Compound  System  Functional  Remark  Result
Zn(C₂H₅)(ads) → Zn(ads) + C₂H₅(ads) on Ni(111)  -  optB88-vdW//rev-vdW-DF2  this method puts whole depositions too far uphill  reaction energy (each species adsorbed separately) 0.12 eV
Cu2O(100) with 5.6 bridging OH per nm² (a model of copper's native oxide)  reaction OH* + aniline → NHPh* + H2O, 1.43 nm² cell  rev-vdW-DF2//r2SCAN+rVV10  not checked against measurements  reaction energy (from the separated reactants to the adsorbed products) -0.72 eV; reaction energy (from the separated reactants to the separated products) -0.23 eV; desorption energy of the gaseous product 0.49 eV